DFT results

crystal; symmetry; system; theory; remark; result
InGa4Al3Sb8; R3m; Pb substituting for Ga (site 4 of 4), 1 in 16; TM; -; theoretical energy gap between occupied and unoccupied states 0.000 eV
HfNbMn2; Fm-3m; -; SevenNet-0 (machine-learned potential); -; volume per atom 15.0 Å³/atom
TiNbSi2As2; P4mm; substitutional vanadium on the titanium site, site fraction 1/4; HSE12s; -; density of states N(E) averaged over approximately E_F ± 0.4 eV 0.230 states/eV per atom
Be6Mn8Si6O24SeS; P23; -; HSE06; not the ground state; net magnetization 0.87 μ_B/atom
Mo2CrMn3; R-3m; neutral molybdenum antisite on the chromium site, supercell of 24 atoms; PBEsol; -; density of states N(E) averaged over approximately E_F ± 0.4 eV 1.301 states/eV per atom
CsBeF3; P2_12_12_1; -; r2SCAN; doubtful; directional harmonic mean hole mass ⟨1/m_h*⟩⁻¹ 5.890 m₀
Pt2Cu4Al9; R3; neutral vacant aluminum site (site 4 of 5), supercell of 30 atoms; r2SCAN+D3(BJ); -; density of states N(E) averaged over approximately E_F ± 0.4 eV 0.194 states/eV per atom
CdMg2Zn2O5; C2; -; HSE06; -; "absorption edge at α = 10 μm⁻¹ 3.749 eV; reflectance at 589 nm 9.455 %; refractive index at a wavelength of 589 nm 1.888; extinction coefficient at 589 nm 0.000; refractive index at a wavelength of 193 nm 1.849; extinction coefficient at 193 nm 0.380"
Mg3Zn3S4Se2; Cm; substitutional aluminum on the zinc site (site 1 of 3), 11.1% Al doping; PBEsol; -; "theoretical largest energy gap near the Fermi level 2.161 eV; theoretical energy gap between occupied and unoccupied states 0.000 eV"
FeTi2O5; P-1; neutral O vacancy (next to 1 Fe and 3 Ti), 32-atom cell; r2SCAN; -; "total spin magnetic moment of the cell 0.000 μB; maximum spin magnetic moment on a single atom 3.609 μB"
Mn2CoAl; F-43m; substitutional cadmium on the aluminum site, site fraction 1/8; HSE06; doubtful: the run may have ended in a false, metastable or unconverged electronic or spin state; "total spin magnetic moment of the cell 65 μB; maximum spin magnetic moment on a single atom 3.777 μB"
Ti3Mo3Ge2Si; P31m; neutral vacant germanium site, 27-atom supercell, referenced to the pure elements; LDA; doubtful: it includes the strain energy of another functional's geometry; ΔE_f 3.56 eV